Calculated properties

derived from AMSET without the carriers' screening of phonons (r2SCAN's bands fitted to HSE06's, with spin-orbit coupling), and from the phonons' Boltzmann equation (r2SCAN+rVV10) predicts that ordered Mg$_{0.25}$Zn$_{0.75}$S [P$\bar{4}$3m] has a maximum n-type thermoelectric figure of merit at 600 K (κ$_{L}$ scaled from 300 K) of 0.0211.
derived from AMSET without the carriers' screening of phonons (r2SCAN's bands fitted to HSE06's, with spin-orbit coupling), and from the phonons' Boltzmann equation (r2SCAN) gives GaMg$_{2}$CuSe$_{4}$ [I$\bar{4}$] (temperature: 300) a maximum n-type thermoelectric figure of merit at 600 K (κ$_{L}$ scaled from 300 K) of 0.086.